First-principles data

| formula | symmetry | system | functional | lattice constant a [Å] | lattice constant c [Å] | mean distance from the doped site to its 6 nearest neighbours [Å] | change in volume per atom [%] |
|---|---|---|---|---|---|---|---|
| rhombohedral NbKO₃ | No. 160 | Y atom occupying a Nb lattice site (Y_Nb), 1 in 7 | r2SCAN | 5.761 | 7.077 | 2.217 | 4.225 |